| Compound | Case | Method | Remark | Result |
|---|---|---|---|---|
| amorphous Al₂O₃ with fluorine, reconstructed | one impact of a neutral 25 eV Ar atom, 0° incidence (along the normal), aimed 0.1 Å from the top Al atom, passing an F 1.3 Å above the top at 0.84 Å and an Al at the top at 0.10 Å, slab temperature 0 K, depths from the uppermost host atom, positive into the slab | r2SCAN molecular dynamics | one trajectory, not a mean; a learned potential made the glass | depth of the incident particle at 1.2 fs -4.44 angstrom; depth of the incident particle at 7.1 fs -3.79 angstrom; depth of the incident particle at 13 fs -3.15 angstrom; depth of the incident particle at 20.4 fs -2.44 angstrom; depth of the incident particle at 29.5 fs -1.81 angstrom; depth of the incident particle at 41.2 fs -1.32 angstrom |
| α-quartz SiO₂(0001), 9.7 geminal silanols/nm², after OH → F exchange of 6.3 per nm² | one impact of a neutral 50 eV Ar atom, incident along the normal, aimed at a point 0.1 Å from the highest Si atom, on a line that passes 1.10 Å from F 0.1 Å above the top and 1.50 Å from O 0.4 Å below the top, slab at 0 K, depths below the host's highest atom, negative above it | r2SCAN molecular dynamics | one trajectory, not a mean | depth of the incident particle at 27.9 fs -0.07 angstrom; depth of the incident particle at 47 fs -0.14 angstrom; depth of the incident particle at 68 fs -0.50 angstrom; depth of the incident particle at 92 fs -1.00 angstrom; depth of the incident particle at 141.5 fs -2.13 angstrom; depth of the incident particle at 165.5 fs -2.69 angstrom |